formula & case & theory & remark & log10 of the zero-point-corrected forward rate per second (at 125 °C) & log10 of the zero-point-corrected forward rate per second (at 400 °C) & log10 of the zero-point-corrected reverse rate per second (at 125 °C) & log10 of the zero-point-corrected reverse rate per second (at 400 °C) \\
\hline
undercoordinated Si atom with three C neighbours near the interface of 4H-SiC/SiO2 on the polar faces of the 4H-SiC & 0.8 Å into the 4H-SiC from interface 1, the Si face, (0001), of 4H-SiC against SiO2, total charge 0, reaction: Si-H + NH3 → Si-NH2 + H2 & RPBE + transition-state theory with a kT/h prefactor & one path at one site in one model; the bonds that change differ from those named; a higher saddle may be missing; not checked against measurements & -11.1 & -1.1 & -13.1 & -2.2 \\